trigonal KMgNiO6I (P312) (biaxial ε∥ = +2.4%, (0001) plane) was studied in HSEsol, where its calculated E_gap equals 3.84 eV.

Within r2SCAN, Pb2ZrTiO6 (I4/m) (remark: without LO-TO splitting) is found to have a highest phonon wavenumber at q = 0 (without LO–TO splitting) of 797 cm-1.

Within PBE0, NdOBr (Cmme) is found to have a calculated E_gap of 5.26 eV.

monoclinic ordered PdGe0.25Si0.75 (P21) was studied in PET-OMat-S (machine-learned potential), where its G_Hill equals 46.72 GPa, its Hill-averaged Young's modulus equals 125.8 GPa, its Poisson's ratio from the Hill-averaged bulk and shear moduli equals 0.346, its polycrystalline longitudinal sound velocity equals 5.035 km s⁻¹, its polycrystalline transverse sound velocity equals 2.443 km s⁻¹ and its Debye temperature from elastic constants equals 328.2 K.

rhombohedral YIn2GaO6 (R3) (uniaxially strained by -1% along [1-100]) was studied in PBE, where its average Poisson strain equals 0.363 %.

Within HSE06+D4, monoclinic In2Ga2P3As (Cm) (lattice fixed to that of In2Ga2P3Sb) is found to have a calculated E_gap of 1.08 eV.

Within PW91, monoclinic HfW3Mo2N6 (C2/m) (at a pressure of 2 GPa) is found to have a DOS within ~0.4 eV of EF of 0.376 states/eV per atom.

hexagonal Ti3Si3N8 (P-6) (lattice fixed to that of Ge3Si3N8) was studied in PBEsol, where its calculated smallest valence-to-conduction band gap at the same k-point equals 2.280 eV.

monoclinic Sn2Si4C5Ge (Cm) (shear strain of +2.25% between the [010] and [100] directions) was studied in r2SCAN, where its calculated E_gap equals 0.22 eV.

Within LDA, a sheet of Mo2SeS3 (-0.8% biaxial strain in its plane) (remark: doubtful) is found to have a VBM depth below vacuum of 5.75 eV.

orthorhombic FeCoF4 (Cmmm) (uniaxially strained by -1.6% along [010]) was studied in PBE, where its lowest ω_opt(Γ) (< 0 if imaginary) equals 78.41 cm-1.

As measured, Fe (Im-3m) has a shear modulus of 80.26 GPa (298 K) and a Young's modulus of 210 GPa (welded). cubic iron (Fm-3m) was studied in LDA (remark: doubtful), where its DOS within ~0.2 eV of EF equals 1.560 states/eV per atom, its average band velocity magnitude at EF equals 3.903 10⁵ m/s, its G_Hill equals 201.7 GPa, its Hill-averaged Young's modulus equals 507.8 GPa, its elastic tensor component C11 equals 513.9 GPa and its elastic tensor component C12 equals 269.6 GPa.

orthorhombic YGaAl2N4 (Pmmm) (lattice fixed to that of YScAl2N4) was studied in PBEsol, where its calculated smallest valence-to-conduction band gap at the same k-point equals 1.455 eV.

orthorhombic CdZnSeTe (Pmm2) was studied in LDA (remark: without LO-TO splitting), where its highest phonon wavenumber at q = 0 (without LO–TO splitting) equals 192 cm-1.

Within SevenNet-0 (machine-learned potential), monoclinic LuAg2NiO4 (C2/m) is found to have a bulk modulus B0 of 102 GPa.

Within MACE-MPA-0 (machine-learned potential), monoclinic InAu7O4 (C2/m) (remark: doubtful: it relaxed to a cell whose proportions differ from the given one's by over 8%) is found to have a volume per atom of 18.9 Å³ per atom.